Calculations on an O atom (bonded to 2 In, 1 Ga and 1 Zn at 1.85 to 2.31 Å) in a-InGaZnO4 (cooling rate 270 K/ps) (quenched, defect-free, sample ID 7) with LAK on r2SCAN geometries (remark: such values missed their lab check; a learned potential made the glass) yield a quadrupole coupling C_Q of ¹⁷O of 3.49 MHz.